{"formula": "Ca2MgPt4Al3", "sg": "P-4m2", "case": "Cd substituting for Mg, 1 in 4", "xc": "AM05", "average DOS within approximately ±0.4 eV of the Fermi level [states/eV per atom]": 0.442}
{"formula": "Ta2W3MoN6", "sg": "#156", "xc": "r2SCAN+SOC", "average DOS within approximately ±0.4 eV of the Fermi level [states/eV per atom]": 0.582}